TASK predicts that a near-interface Si vacancy with added H at HfSiO₄ on Si(001) (3.1 Å into the Si from interface 1, the upper (001) face of Si against HfSiO4) (remark: one site in one model; its depth differs with its charge; the same calculation in HSE06 missed its lab check) has a defect level (+1/0) above EV of silicon of 0.12 eV.

HISS gives H interstitial near the Si(111) interface with Si₃N₄ (0.6 Å into the amorphous Si3N4 from interface 1, bonded to 1 N at charge +1, bonded to 1 Si at charge -1) (remark: one site in one model; one charge is only metastable; its depth differs with its charge; the same calculation in HSE06 missed its lab check) a defect level (+1/-1) above EV of silicon of 2.12 eV.

HISS predicts that an O vacancy near the interface of HfO2 on Si(001) (2.7 Å into the amorphous HfO2 from interface 1, the upper (001) face of Si against HfO2) (remark: one site in one model; one charge is only metastable; a nearby site is lower; a lower state of another sort isn't counted; a lower structure may be missing; the same calculation in HSE06 missed its lab check) has a defect level (+2/+1) above EV of silicon of 1.84 eV and a defect level (+2/0) above EV of silicon of 1.69 eV.

TASK predicts that a regular Si-Si bond plus added chlorine in the near-interface region of SiO₂-covered Si(001) (model 3) (1.6 Å into the Si from interface 1) (remark: one site in one model; the passivant doesn't stay bonded at the defect; the defect moves or rebonds away from this site; its depth differs with its charge; the same calculation in HSE06 missed its lab check) has a defect level (0/-1) above EV of silicon of 0.63 eV.

HISS gives H_i near the interfaces of the Hf₀.₅Zr₀.₅O₂/SiO₂/Si(001) stack (0.7 Å into the amorphous SiO2 from interface 1, the upper (001) face of Si against SiO2, bonded to 2 Si at charge +1, bonded to 1 Si at charge -1) (remark: one site in one model; a metastable level in HSE06; its rebonding leaves an atom further out short of a bond; not converged with the cell's size; its depth differs with its charge; the same calculation in HSE06 missed its lab check) a defect level (0/-1) above EV of silicon of 1.03 eV.

HSE06 gives an O vacancy with added H near the interface of Si4O5N2 on Si(001) (0.6 Å into the Si from interface 2) (remark: one site in one model; a nearby site is lower; a lower state of another sort isn't counted; this method missed its lab check) a defect level (+1/0) above EV of silicon of 0.61 eV.

r2SCAN predicts that H interstitial near the Si(001) interface with Al₂O₃ (1.0 Å into the amorphous Al2O3 from interface 2, the lower (001) face of Si against Al2O3, bonded to 1 O at charge +1, bonded to 1 Si at charge -1) (remark: one site in one model; one charge is only metastable; the glass itself may hold the carrier; its rebonding leaves an atom further out short of a bond; the same calculation in HSE06 missed its lab check) has a defect level (+1/0) above EV of silicon of 1.75 eV.